Simulation summary

Compound, Method, High-frequency dielectric constant, Ionic contribution to the dielectric constant, Refraction index, Optical anisotropy Δn, sub-bandgap reflectance, Clamped-ion polarisability [Å³ per formula unit]
α-KHoW2O8, DFT-r2SCAN, 4.05, 8.52, 2.01, 0.078, 0.113, 18.8